First-principles data

* Cd₂HgS₂Se(112̄0) slab (P3m1), thickness t = 8.4 Å: HSEsol calculated band-gap energy 2.06 eV
* NiPt₇ (P4/mmm), far configuration: MEAM (force field) pair interaction energy (negative = attractive) -0.039 eV
* CaGeSi (Cm), As(Si) defect, substituted fraction x = 1/12: DFT-r2SCAN (remark: doubtful: it includes the strain energy of another functional's geometry) substitutional energy -0.19 eV
* ordered NaBr₀.₇₅Cl₀.₂₅ (Pm3̄m): DFT-PBEsol bulk modulus 23 GPa
* Nb2CrMnP2 (Pmn21), (100) surface, 3.5 Å film: DFT-PBEsol surface energy 2.68 J m⁻²
* GeN₈SiSn₂Zn₄ (P1): revTPSS calculated band-gap energy 1.16 eV
* HfSSe (P3m1), isolated sheet, 2-layer-thick film: PW91 (remark: doubtful) ionization potential (IP) 5.80 eV
* Cs₂PSTi (P2/m), Se(P) defect, substituted fraction x = 1/5: DFT-PBEsol (remark: doubtful: it includes the strain energy of another functional's geometry) substitutional energy -0.72 eV